At the r2SCAN+rVV10 level, Sr2GaSiP in P21/m shows a stiffness matrix element C11 of 66.1 GPa, a stiffness matrix element C12 of 20.0 GPa, a stiffness matrix element C13 of 27.5 GPa, a stiffness matrix element C22 of 113 GPa, a stiffness matrix element C23 of 20.6 GPa and a stiffness matrix element C33 of 66.3 GPa.
At the r²SCAN level, strontium pyroborate in No. 2 shows a stiffness matrix element C44 of 39.8 GPa, a stiffness matrix element C55 of 35.3 GPa, a stiffness matrix element C66 of 30.4 GPa, a stiffness matrix element C14 of -5.2 GPa, a stiffness matrix element C15 of 2.5 GPa and a stiffness matrix element C16 of -6.9 GPa.
At the r²SCAN level, Pt3AlSi5 in C2/c shows a stiffness matrix element C46 of -0.1 GPa.
According to r²SCAN, La5Ru3Ga2 in No. 199 has a stiffness matrix element C11 of 119 GPa, a stiffness matrix element C12 of 53.2 GPa and a stiffness matrix element C44 of 18.3 GPa.
At the r²SCAN level, Sr2InZrO6 in No. 14 shows a stiffness matrix element C44 of 59.6 GPa, a stiffness matrix element C55 of 52.7 GPa, a stiffness matrix element C66 of 65.9 GPa, a stiffness matrix element C15 of 0.3 GPa, a stiffness matrix element C25 of -3.6 GPa and a stiffness matrix element C35 of 2.9 GPa.
According to r²SCAN, LaZr2Ir2 in I4/mmm has a stiffness matrix element C11 of 187 GPa, a stiffness matrix element C12 of 106 GPa, a stiffness matrix element C13 of 106 GPa, a stiffness matrix element C33 of 176 GPa, a stiffness matrix element C44 of 20.9 GPa and a stiffness matrix element C66 of 52.0 GPa.
At the r²SCAN level, Zr3Pt2 in No. 127 (remark: elastically unstable) shows a stiffness matrix element C11 of 156 GPa, a stiffness matrix element C12 of 208 GPa, a stiffness matrix element C13 of 131 GPa, a stiffness matrix element C33 of 202 GPa, a stiffness matrix element C44 of 57.9 GPa and a stiffness matrix element C66 of 54.3 GPa.
According to r²SCAN, Ag2In2GeS6 in No. 9 has a stiffness matrix element C46 of -4.1 GPa.